Computed values

compound; space group; case; functional; remark; result; measured
trigonal CaScAu₂Ga₂; P-3m1, trigonal; -; hybrid DFT (HSE06); -; DOS within ~0.2 eV of EF 0.334 states/eV per atom; -
triclinic InGa₂AsNSb; P1, triclinic; -; SevenNet-l3i5 (machine-learned potential); -; atomic volume 22.2 Å3/atom; -
InGa4AlP6; P3m1; -; DFT-PBEsol; without LO-TO splitting; maximum zone-center phonon frequency (no LO-TO splitting) 454 cm-1; -
rhombohedral Ga₂O₃; R3m, rhombohedral; in the unit cell of Al₂O₃; DD-RSH-CAM; -; calculated minimum direct band gap 6.627 eV; unstrained Ga2O3 (β, monoclinic, C2/m): smallest direct gap = 4.76 eV